According to DFT (r2SCAN), Sr2YSnN3 [P42/mcm] has a calculated energy band gap of 0.00 eV.
At the DFT (r2SCAN) level, a (01-1) slab of Cs15Bi(PO4)4Se4 [P1] (remark: may be polar) shows a surface energy σ of 0.19 J/m².